Crystal	Symmetry	System	Method	Remark	Result	measured
tetragonal HfSiO<sub>4</sub>	I4<sub>1</sub>/amd	-	GGA-PBEsol	-	E<sub>form</sub> -3.32 eV per atom	formation enthalpy -3.5422 eV/atom (hafnon (zircon structure), 298 K, drop solution calorimetry)
Al2NP	P3m1	neutral P vacancy, under -2% of biaxial strain in the (0001) plane (on the ordered crystal's own axes), 36-atom cell, from the pure elements	PBE+D3	doubtful: it includes the strain energy of another functional's geometry	formation enthalpy 0.92 eV	-